DFT results

Formula  Symmetry  experimental value  Functional  Static permittivity
Rb2AuBi  Cmcm, #63  -  r2SCAN+rVV10  12
Ba2TiSi2O8  P4bm, #100  static permittivity 15 (fresnoite, tetragonal, single crystal, along a, constant stress)  DFT (r2SCAN)  14